Simulation summary

1. Ag$_{2}$ZnSiS$_{4}$ (space group Pc, monoclinic), substitutional antimony on the sulfur site (SbS) (site 2 of 4), 1 in every 16 substituted: r2SCAN computed energy gap between occupied and unoccupied states 0.593 eV
2. In4Al3As4Sb3 (space group Imm2), neutral In vacancy (site 3 of 4), 28-atom cell: PBEsol computed energy gap between occupied and unoccupied states 0.000 eV
3. GaAl$_{5}$N$_{6}$ (space group P3m1, trigonal), neutral nitrogen vacancy (VN) (site 6 of 6), supercell size: 48 atoms: HSE06 computed energy gap between occupied and unoccupied states 0.000 eV
4. InAl$_{3}$B$_{2}$P$_{6}$ (space group P1, triclinic), neutral boron-on-phosphorus antisite defect (BP) (site 6 of 6), supercell size: 24 atoms: optB88-vdW computed energy gap between occupied and unoccupied states 0.000 eV
5. argyrodite Li$_{6}$PO$_{5}$Cl, neutral lithium vacancy (VLi), supercell size: 52 atoms: evGW@r2SCAN computed energy gap between occupied and unoccupied states 4.933 eV
6. SnGe$_{3}$ (space group P$\bar{6}$m2, hexagonal), substitutional gallium on the germanium site (GaGe) (site 4 of 6), 1 in every 36 substituted: PBEsol computed energy gap between occupied and unoccupied states 0.000 eV
7. CaSb (space group P$\bar{6}$2m, hexagonal), substitutional cadmium on the antimony site (CdSb) (site 2 of 2), 1 in every 18 substituted: HSE06 computed energy gap between occupied and unoccupied states 0.000 eV
8. chalcopyrite CuTlS2 (space group I-42d): r2SCAN+D3(BJ) computed energy gap between occupied and unoccupied states 0.000 eV
9. TaTe4 (space group C2/c), In substituting for Ta, 1 in 6: MS-PBEl computed energy gap between occupied and unoccupied states 0.000 eV
10. In12Ga3Si2N13 (space group P1), close pair: r2SCAN+D4 computed energy gap between occupied and unoccupied states 0.027 eV
11. SnWMoS$_{6}$, neutral sulfur vacancy (VS) (next to 1 Mo and 2 Sn) in a sheet, supercell size: 27 atoms: vdW-DF2 (remark: doubtful: the moment doesn't fit the electron count, so bands are partly filled on this k-mesh) computed energy gap between occupied and unoccupied states 0.000 eV
12. Sn$_{5}$Ge$_{5}$Si$_{6}$ (space group P1, triclinic), substitutional indium on the tin site (InSn) (site 1 of 5), 1 in every 10 substituted: HSE06 computed energy gap between occupied and unoccupied states 0.000 eV
13. InGa$_{4}$NAs$_{4}$ (space group Cm, monoclinic), neutral indium-on-gallium antisite defect (InGa) (site 1 of 4), supercell size: 30 atoms: HSE06 computed energy gap between occupied and unoccupied states 0.099 eV
14. In$_{2}$Ga$_{4}$P$_{3}$Sb$_{3}$ (space group P3m1, trigonal), substitutional aluminum on the gallium site (AlGa) (next to 3 P and 1 Sb), doped with 25% aluminum: PBEsol computed energy gap between occupied and unoccupied states 0.000 eV
15. CuSiO$_{3}$ (copper metasilicate) (space group Pmma, orthorhombic), substitutional arsenic on the oxygen site (AsO) (2-fold site), 1 in every 24 substituted: r2SCAN+D3(BJ) (remark: not the ground state) computed energy gap between occupied and unoccupied states 0.671 eV
16. Ga7P3Sb4 (space group Cm): HSE06 computed energy gap between occupied and unoccupied states 0.036 eV
17. PbCd$_{3}$Se$_{2}$Te$_{2}$ (space group Cm, monoclinic), substitutional antimony on the selenium site (SbSe) (4-fold site), 1 in every 8 substituted: N12 computed energy gap between occupied and unoccupied states 0.000 eV
18. KGeTaS$_{5}$ (space group P$\bar{1}$, triclinic), substitutional molybdenum on the tantalum site (MoTa), 1 in every 6 substituted: HSE06 computed energy gap between occupied and unoccupied states 1.113 eV, net spin magnetisation per cell 1 μB, largest atomic spin magnetic moment 0.696 μB
19. CuHgSI (space group Pna21), neutral Cu-on-S antisite, 32-atom cell: DD-RSH-CAM computed energy gap between occupied and unoccupied states 0.661 eV, net spin magnetisation per cell 1 μB, largest atomic spin magnetic moment 0.131 μB
20. MoBr4 (space group C2/m), neutral Mo vacancy, 30-atom cell: r2SCAN+rVV10 (remark: doubtful: the cell, or its vacuum, may be too small for this result) computed energy gap between occupied and unoccupied states 0.000 eV
21. In8TeS2Se5 (space group P3m1), P substituting for S (site 1 of 2), 1 in 6: CAM-B3LYP computed energy gap between occupied and unoccupied states 2.322 eV
22. Ge$_{5}$Si$_{9}$C$_{2}$ (space group Pm, monoclinic), substitutional tin on the silicon site (SnSi) (site 4 of 9), 1 in every 18 substituted: HSE06 computed energy gap between occupied and unoccupied states 0.095 eV
23. In2Ga4PAs5 (space group P3m1), neutral As-on-Ga antisite (site 3 of 4), 36-atom cell: DD-r2SCANH computed energy gap between occupied and unoccupied states 0.458 eV, net spin magnetisation per cell 0.000 μB, largest atomic spin magnetic moment 0.000 μB
24. CdAl$_{2}$SnO$_{6}$ (space group P$\bar{3}$m1, trigonal), neutral oxygen vacancy (VO) (next to 3 Al), supercell size: 30 atoms: rev-vdW-DF2 computed energy gap between occupied and unoccupied states 0.000 eV
25. ScSi2TaO8 (space group I-4), neutral Si vacancy (site 1 of 2), 48-atom cell: AM05 computed energy gap between occupied and unoccupied states 0.350 eV
26. In$_{6}$P$_{3}$AsSb$_{2}$ (space group Pm, monoclinic), substitutional selenium on the phosphorus site (SeP) (site 2 of 3), 1 in every 6 substituted: SOGGA computed energy gap between occupied and unoccupied states 0.000 eV
27. Ge$_{13}$Si$_{3}$ (space group R3m, rhombohedral), substitutional aluminum on the germanium site (AlGe) (site 9 of 13), 1 in every 39 substituted: HSE06 computed energy gap between occupied and unoccupied states 0.000 eV
28. Ga$_{7}$AlAs$_{7}$Sb (space group R3m, rhombohedral), neutral aluminum-on-arsenic antisite defect (AlAs) (site 3 of 7), supercell size: 48 atoms: r2SCAN computed energy gap between occupied and unoccupied states 0.000 eV
29. MgZn$_{7}$O$_{8}$ (space group R3m, rhombohedral), substitutional gallium on the zinc site (GaZn) (site 1 of 7), 1 in every 21 substituted: HSE06 computed energy gap between occupied and unoccupied states 0.000 eV
30. Bi$_{8}$Te$_{3}$ (space group R$\bar{3}$m, rhombohedral), substitutional tin on the bismuth site (SnBi) (site 1 of 4), doped with 4.17% tin: HSE06 computed energy gap between occupied and unoccupied states 0.000 eV
31. Ga$_{4}$Al$_{2}$P$_{3}$Sb$_{3}$ (space group P3m1, trigonal), neutral aluminum vacancy (VAl) (next to 3 P and 1 Sb), supercell size: 36 atoms: HSE06 computed energy gap between occupied and unoccupied states 0.000 eV
32. CaAl$_{2}$O$_{4}$ (monocalcium aluminate) (space group P2$_{1}$/m, monoclinic), substitutional lead on the aluminum site (PbAl) (site 1 of 2), 1 in every 8 substituted: CAM-B3LYP computed energy gap between occupied and unoccupied states 4.025 eV, net spin magnetisation per cell 1 μB, largest atomic spin magnetic moment 0.274 μB